Simulation summary

Within DFT (PBEsol), cubic VSrO₃ (space group Pm3̄m, no. 221) is found to have a formation energy of -2.9 eV per atom.
Within DFT-LDA, SnPt4Se10 (space group C2/m) (at 3 GPa) is found to have a density of states within about 0.4 eV of the Fermi level of 0.222 states/eV per atom.
Within PET-OMat-S (machine-learned potential), ZrAgGe2 (space group P4/nmm) is found to have a bulk modulus of 97 GPa.
Hg₃Zn₄Se₃Te₄ (space group R3m, no. 160) was studied in PET-OMAD-S (machine-learned potential), where its shear modulus (Hill average) equals 16.96 GPa, its Young's modulus (Hill average) equals 45.48 GPa, its elastic constant C11 equals 69.36 GPa, its elastic constant C12 equals 32.88 GPa, its elastic constant C13 equals 34.10 GPa and its elastic constant C33 equals 91.83 GPa.
Within DD-PBE0, argyrodite Li₆PO₅Br is found to have a calculated band gap of 8.7 eV.
Ni₃Hf₃Ge₂Si (space group P6̄2m, no. 189) was studied in r2SCAN meta-GGA, where its formation energy equals -0.8 eV per atom.
Li2PdIn (space group F-43m) was studied in DFT (PBEsol), where its formation energy equals -0.5 eV per atom.
Within r2SCAN meta-GGA, MgCu2HfTe4 (space group I-42m) is found to have an elastic constant C33 of 66.24 GPa, an elastic constant C44 of 15.26 GPa, a Poisson's ratio (Hill average) of 0.371, a longitudinal speed of sound in a polycrystal of 3.402 km/s, a transverse speed of sound in a polycrystal of 1.541 km/s and an elastic Debye temperature of 166.8 K.